Calculated properties

## monoclinic hafnia (space group #14), molybdenum dopant on a hafnium site (Mo_Hf), charge -1, spin 3/2, about C1 symmetry, nucleus: Mo with 6 O at 2.02 to 2.24 Å, part of the defect and with the most spin
HSE06 results
remark: transition-metal guests' couplings missed their lab check; the orbital term is left out, and may be large
principal ⁹⁵Mo hyperfine value (smallest in size): 90.1 MHz
principal ⁹⁵Mo hyperfine value (middle in size): 94.8 MHz
principal ⁹⁵Mo hyperfine value (largest in size): 98.2 MHz
core-polarization part of the isotropic ⁹⁵Mo hyperfine coupling: 17.0 MHz

## SiHN(C(CH3)(NCH(CH3)2))(CH(CH3)2)* → SiN(C(CH3)(NCH(CH3)2))(CH(CH3)2)* + H* on the Co/Si-terminated CoSi2(110) surface
rev-vdW-DF2 results
remark: the saddle has no imaginary mode on a rigid slab; the surface itself rearranges
Si-H distance in the transition state (breaking bond): 2.00 Å
net Bader charge on the adsorbate in the transition state: -0.50 e
zero-point correction to the forward barrier: -0.06 eV

## substrate-free GeO2 film (tetragonal rutile, P42/mnm) with (100) orientation and 4 layers of cations, bare
PBEsol on r2SCAN+rVV10 geometries results
remark: not checked against measurements
surface energy (mean of both faces): 1.0 J/m²
energy relative to the bulk rutile (P42/mnm) phase: 408.3 meV per cation
magnitude of the difference between its faces' vacuum levels: 0.00 eV

## W(001)/o-Hf0.5Zr0.5O2/W(001) capacitor with an excess of 6.0 O/nm², Zr atom (bonded to 7 O at 2.04 to 2.33 Å; 3.1 Å into the orthorhombic Hf0.5Zr0.5O2 from the electrode's outer plane that the polarization points towards) in a stack
r2SCAN ΔSCF results
remark: atoms' shifts narrowly missed their lab check; one small model of the interface; the stack has a lower, rebuilt form; a final state screened by an electron from the metal, up to 1 eV under the poorly screened one; the oxide's binding energies are probably too high
difference of the Zr 3d binding energy from that of gaseous ZrF4 (the solid's counted from the Fermi level, and the gas's from the vacuum level): -9.32 eV

## gaseous germanium tetrachloride (GeCl4), Cl atom (bonded to Ge; one of 4 alike), isolated molecule
HSE06 ΔSCF on r2SCAN+rVV10 geometries results
core-level Cl 2p3/2 binding energy (from the vacuum level, calibrated to one measured line): 206.53 eV
core-level Cl 2p3/2 binding-energy shift (relative to Cl bonded to H in gaseous HCl): -0.86 eV

## gaseous TaCl(OH)⁺, triplet, cation of: chloro(hydroxo)tantalum
r2SCAN-D4//ωB97X-D3(BJ) results
remark: the singlet is spin-contaminated, so the true gap is probably about twice this
electronic energy of the singlet relative to the triplet: 0.15 eV

## amorphous SiO2 with 4.1 OH/nm², reaction O-H* + Hf(MeCp)2Me(OMe) → O-Hf(MeCp)2Me* + MeOH (Hf(MeCp)2Me(OMe) = methoxo(methyl)bis(methylcyclopentadienyl)hafnium) at a full inhibitor layer of bis(dimethylamino)dimethylsilane (bound by SiMe2(NMe2)2 + H* → SiC4H12N* + C2H7N; 2.1 per nm²), 1.45 nm² cell
ωB97M-V//r2SCAN+rVV10 results
remark: not checked against measurements; one patch of a glass that a learned potential made; the slab has a lower form
transition-state energy (relative to the separated reactants): 0.13 eV
activation barrier (from the adsorbed state): 1.19 eV
shift of the transition-state energy by the inhibitor (inhibited less uninhibited surface, each at its best site): 1.05 eV
reaction energy (from the separated reactants to the adsorbed products): 0.08 eV
reaction energy (from the separated reactants to the separated products): 0.38 eV

## loss of one H atom from adsorbed Ru(C2H5) to the Ru(0001) surface, leaving Ru(C2H4)* and H*
r2SCAN+rVV10//rev-vdW-DF2 results
remark: the same calculation in rev-vdW-DF2 missed its lab check; the barrier may be too low, as DFT didn't follow the whole path
activation barrier from the adsorbed reactant: 0.15 eV

## Cu (copper) (space group #225), free-standing (110) slab, 5.06 nm thick,, 40 atomic layers, 300 K, current along [001]
PBEsol on rescaled r2SCAN geometries results
remark: not checked against measurements
ballistic conductance per width: 64.7 G₀/nm
ballistic conductance per cross-sectional area: 0.995 ×10¹⁵ S/m²
ratio to the bulk's ballistic conductance per area: 0.889
ratio to the bulk's conductivity (at the same constant relaxation time): 0.815

## N(CH3)2 overlayer on the Al-terminated (110) face of γ-TiAl, 1.37 nm² cell
rev-vdW-DF2 results
work function (5.1 per nm²): 3.53 eV
mean Bader charge per adsorbate (5.1 per nm²): -0.87 e
work function (5.8 per nm²): 3.56 eV
mean Bader charge per adsorbate (5.8 per nm²): -0.85 e

## gas-phase ligand exchange Cu(dmap)2 + BH3 → CuH(dmap) + BH2OCH(CH2N(CH3)2)(CH3), dmap: 1-dimethylamino-2-propoxide
PBE0-D3(BJ)//ωB97X-D3(BJ) results
remark: not checked against measurements
reaction enthalpy at 298 K: -60.9 kJ/mol

## zinc-blende GeSi (space group F-43m), Sb on Si's site, ordered model, charge +1, no free-carrier scattering, 1e20 defects/cm³
HSE06 (partly with r2SCAN force constants) + T-matrix and Boltzmann transport results
remark: the same calculation in r2SCAN missed its lab check on dopants that give free carriers; the real, disordered material conducts heat much less well
lattice thermal conductivity at 200 K: 77.6 W/(m K)
lattice thermal conductivity at 400 K: 45.5 W/(m K)
lattice thermal conductivity at 600 K: 33.8 W/(m K)

## Si (silicon), substitutional tungsten dopant (W_Si), neutral, 2 unpaired electrons, 1e20 defects/cm³
r2SCAN + T-matrix and Boltzmann transport results
remark: this method missed its lab check; leaves out scattering by the defect's spin or reorientation
mean phonon-defect scattering rate (1 THz): 1.3 ns⁻¹
mean phonon-defect scattering rate (1.5 THz): 14 ns⁻¹
mean phonon-defect scattering rate (2 THz): 330 ns⁻¹
mean phonon-defect scattering rate (3 THz): 89 ns⁻¹
mean phonon-defect scattering rate (4 THz): 150 ns⁻¹
mean phonon-defect scattering rate (6 THz): 110 ns⁻¹

## amorphous phase of Hf2Si2O5N2, reaction Si-O + HF → Si-F + H-O of one molecule with one Si-O bond, lowest found in a search over such bonds
r2SCAN on r2SCAN+rVV10 geometries results
remark: the same calculation in r2SCAN+rVV10 missed its lab check on reaction energies; a learned potential made the glass; the search is unsure in glasses with a metal; the attacked bond doesn't fully break
reaction energy (from the free gas and the empty glass, negative if favourable): -0.83 eV

## the gas-phase reaction HfCl4 + cyclo[NHSiH2NHSiH2] → Hf(cyclo[NSiH2NHSiH2])Cl3 + HCl, second reactant: a molecular model of a silazane ring of two Si; surface modeled: silicon nitride
transition-state theory with Eckart tunneling on ωB97M-V//ωB97X-D3(BJ) results
remark: not checked against measurements; a structure keeps a stray imaginary mode
log10 of the rate constant in cm³ molecule⁻¹ s⁻¹ (100 °C, high-pressure limit): -21.0
log10 of the rate constant in cm³ molecule⁻¹ s⁻¹ (200 °C, high-pressure limit): -19.6
log10 of the rate constant in cm³ molecule⁻¹ s⁻¹ (300 °C, high-pressure limit): -18.7
log10 of the rate constant in cm³ molecule⁻¹ s⁻¹ (400 °C, high-pressure limit): -18.1

## NH2 adsorbed on tetragonal MoSi2(110) with mixed Mo/Si termination
rev-vdW-DF2 results
shortest bond from adsorbate N to surface Si: 1.85 Å
shortest bond from adsorbate N to surface Mo: 2.31 Å
longest N-H bond length within the adsorbate: 1.03 Å

## interstitial C at the coincidence interface of B20 CoSi(001) with Ta-terminated WC-type TaN(0001), one solute atom per 1.54 nm², matched at 8:21 surface cells, rotated by 0°, TaN strained by -0.5% and -1.5%
r2SCAN results
remark: this method missed its lab check; an idealized interface, with no sites tried inside the TaN; the host has moments that may be an artifact; the interface was relaxed in a higher electronic state; a lower, rearranged form isn't counted; the conductor would break within itself first
Rice-Wang change in the work of separation per solute atom (negative if embrittling) (solute on the CoSi fracture surface): 1.00 eV
change in the work of separation per area (solute on the CoSi fracture surface): 0.10 J/m²

## the reaction Al(N(CH3)2)2(acac)* → Al(N(CH3)2)2* + acac* on Al-terminated θ-CuAl2(001), acac: acetylacetonate
harmonic transition-state theory on r2SCAN+rVV10//rev-vdW-DF2 results
remark: the same calculation in rev-vdW-DF2 missed its lab check on barriers; the surface itself rearranges; DFT didn't follow the whole path
log10 of the forward rate constant in s⁻¹ (200 °C): -1.5
log10 of the forward rate constant in s⁻¹ (300 °C): 1.0
log10 of the forward rate constant in s⁻¹ (400 °C): 2.7
log10 of the backward rate constant in s⁻¹ (300 °C, per site at unit coverages): 3.1
log10 of the reaction probability per collision from the gas (300 °C): 0.0

## gaseous Bi(NH2)2, name: diamidobismuth
ωB97X-D3(BJ) results
zero-point energy: 1.357 eV
lowest harmonic wavenumber: 107 cm-1
highest harmonic wavenumber: 3637 cm-1

## B4C (boron carbide) (space group #8), silicon interstitial (Si_i)
r2SCAN with HSE06 band edges results
remark: a lower state may be missing; the guest may have taken a host atom's site
zero phonon line (hole capture at charge -1): 2.21 eV
relaxation energy (hole capture at charge -1): 0.38 eV
emission width at 300 K (hole capture at charge -1): 0.43 eV

## gas-phase reaction VF4 + H2O → VF3(OH) + HF
ωB97M-V//PBE0-D3(BJ) results
remark: not checked against measurements
reaction enthalpy at 298 K: 22.7 kJ/mol
Gibbs energy of reaction at 298 K and 1 bar: 22 kJ/mol
Gibbs energy of reaction at 500 K and 1 bar: 21 kJ/mol
Gibbs energy of reaction at 700 K and 1 bar: 19 kJ/mol

## gas-phase ion-pair formation e⁻ + Sn(NEtMe)4 → Sn(NEtMe)3⁻ + NEtMe⁺ (rearranged) + e⁻
B2GP-PLYP-D3(BJ)//ωB97X-D3(BJ) results
remark: not checked against measurements
thermochemical threshold energy at 0 K: 5.34 eV

## O vacancy with added 2 H near the interface of HfO2 on Si(001), 0.3 Å into the amorphous HfO2 from interface 1, the upper (001) face of Si against HfO2
TASK results
remark: one site in one model; one charge is only metastable; the same calculation in HSE06 missed its lab check
transition level above valence band of Si (+1/0): -1.52 eV

## InGaZnO4 (IGZO) (space group #10), lithium dopant on a zinc site paired with a fluorine interstitial (Li_Zn–F_i), with its cations ordered, in its lowest form at each charge
r2SCAN results
remark: not checked against measurements
relaxation volume (charge -1, Fermi level at the valence band top): 5.5 Å³
relaxation volume (charge -1, Fermi level at the conduction band bottom): 2.3 Å³

## HfCl3(OSiH3) → HfCl3 + SiH3O (gas phase)
CCSD(T)//ωB97X-D3(BJ) results
remark: not checked against measurements
bond dissociation energy at 0 K: 6.19 eV

## zinc-blende boron nitride, fluorine interstitial (F_i), charge -1, no free-carrier scattering
PBEsol (partly with r2SCAN force constants) + T-matrix and Boltzmann transport results
remark: the same calculation in r2SCAN missed its lab check on dopants that give free carriers; the defect's scattering is probably a little low
lattice thermal conductivity at 300 K (1e17 defects/cm³): 866 W/(m K)
lattice thermal conductivity at 300 K (1e18 defects/cm³): 845 W/(m K)
lattice thermal conductivity at 300 K (1e19 defects/cm³): 707 W/(m K)
lattice thermal conductivity at 300 K (1e20 defects/cm³): 364 W/(m K)
lattice thermal conductivity at 300 K (1e21 defects/cm³): 135 W/(m K)

## wurtzite GaN with 4.17% B on the cation sublattice, (0001) film at 0% biaxial strain, one quasi-random Ga46B2N48 cell, uniform polarization reversal through the layered hexagonal structure
PBEsol results
remark: not checked against measurements
switching barrier: 517.1 meV per formula unit
energy of the reversed state relative to the start, with the dopants left in place: 0.0 meV per formula unit

## AlN(10-10), with one NH2 on each top Al and one H on each top N, after adsorbing 8.6 HF per nm², reaction HF(g) → HF(surface, split or whole), 0.93 nm² cell
RPBE//r2SCAN+rVV10 results
remark: not checked against measurements; a rebuilt layer, which a real surface needn't reach
mean reaction energy (from zero up to this coverage): -1.42 eV
mean reaction energy (from 6.5 per nm² up to this coverage): -1.74 eV

## gas-phase reaction Mn(triaz)2 → Mn(triaz) + triaz, triaz: 1,3-diisopropyltriazenido
ωB97M(2)//PBE0-D3(BJ) results
remark: not checked against measurements
bond dissociation enthalpy at 298 K: 385.8 kJ/mol

## NiSi2 (nickel disilicide) (space group #225), tungsten dopant on a nickel site (W_Ni)
PBEsol results
remark: not checked against measurements; the real crystal may never be dilute in its defects; may not be converged with the cell's size
formation energy relative to that of W's most stable site (extreme Ni-rich limit, where a native defect costs no energy): 0.41 eV
formation energy relative to that of W's most stable site (extreme Si-rich limit, where a native defect costs no energy): 0.00 eV
formation energy relative to that of W's most stable site (chemical potentials midway between their two extremes): 0.00 eV

## a-In–Ga–Zn–O with cation ratio In:Ga:Zn = 3:2:1, In atom (neighbours O at 2.05, 2.06, 2.07 and 2.08 Å; nearest metal Zn at 3.11 Å; 4.8 Å from the defect) at an O vacancy (charge +1; the missing O was bonded to 1 In and 2 Ga; nearest metals Ga at 1.8 Å, Ga at 2.1 Å, In at 2.6 Å, Ga at 3.3 Å and Zn at 3.6 Å)
HSE06 on r2SCAN geometries results
remark: a learned potential made the glass; it may ionize in a larger cell; this form is never the stable one in HSE06
net s spin on the atom (in its PAW sphere): 0.004 electrons
net p spin on the atom (in its PAW sphere): 0.001 electrons
net d spin on the atom (in its PAW sphere): 0.000 electrons

## a-In–Ga–Zn–O with cation ratio In:Ga:Zn = 5:1:3, Ga atom (bonded to 4 O; 3.62 Å from the defect) at an O vacancy holding one H (charge +1; as H on metal; the missing O was bonded to 2 In, 1 Ga and 1 Zn; nearest metals Ga at 2.0 Å, In at 2.3 Å, In at 2.5 Å, Zn at 2.5 Å and In at 3.4 Å)
HSE06 on r2SCAN geometries results
remark: such values missed their lab check; a learned potential made the glass
quadrupole coupling C_Q of ⁷¹Ga: 13.6 MHz